DFT results

Task: estimate the DD-PBE0 on HSE06 geometries result for Co at an interstitial site in gallium nitride (GaN) (charge +2, spin 3/2, about C3v symmetry, nucleus: N with 4 Ga at 2.00 to 2.09 Å and 1 Co at 2.04 Å, 2.04 Å from the atom with the most spin, mean of 3 alike) (remark: the sign means little, as η is near 1).
Answer: ¹⁴N NQCC -0.54 MHz

Q: What does r²SCAN on HSE06 geometries give for substitutional Si on the N site in aluminum nitride (AlN) (charge 0, spin 1/2, about C1 symmetry, nucleus: N with 4 Al at 1.88 to 1.91 Å, 3.13 Å from the atom with the most spin, mean of 2 alike)?
A: The ¹⁴N NQCC is 0.28 MHz and the spin density integrated over the atom's Voronoi cell is 0.074 electrons.

Q: What does r²SCAN on HSE06 geometries give for a vacant Si site in β-silicon nitride (charge -1, spin 1/2, about C1 symmetry, nucleus: N with 3 Si at 1.74 to 1.75 Å, 2.59 Å from the atom with the most spin)?
A: The ¹⁴N NQCC is -1.78 MHz and the spin density integrated over the atom's Voronoi cell is 0.103 electrons.